DFT results

CuAl2AsSe2 (I-4m2, tetragonal) / PET-MAD-S 1.6 (machine-learned potential) / formation energy: -0.7 eV/atom
GeSSe (P2, monoclinic) / r²SCAN (remark: doubtful: it includes the strain energy of another functional's geometry) / formation energy: -0.3 eV/atom
Ni6CoSi7 (P4/mmm, tetragonal) / MACE-MPA-0 (machine-learned potential) / formation energy: -0.3 eV/atom
Cu2GeSe2Te (Imm2, orthorhombic) / r²SCAN / formation energy: -0.2 eV/atom
Ag2Al2SeS3 (C2, monoclinic) / r²SCAN / formation energy: -0.9 eV/atom
Mo4CrW5Co2 (C2/m, monoclinic) / LDA (remark: doubtful: it includes the strain energy of another functional's geometry) / formation energy: 0.3 eV/atom
GaAl4AsSb4 (Cm, monoclinic) / r²SCAN / formation energy: -0.3 eV/atom
Sr2ZrHfO6 (Fm-3m, cubic) / HSE06 (remark: doubtful: it includes the strain energy of another functional's geometry) / formation energy: -3.4 eV/atom
Mn3Ni2Cu (P3m1, trigonal) / PBEsol / formation energy: 0.0 eV/atom
WNb3C2N2 (P3m1, trigonal) / SevenNet-l3i5 (machine-learned potential) / formation energy: -0.4 eV/atom
LaCuAuGa2 (I-4m2, tetragonal) / r2SCAN+SOC / formation energy: -0.6 eV/atom
InCuFe2Se4 (I-42m) / PBEsol / formation energy: -0.2 eV/atom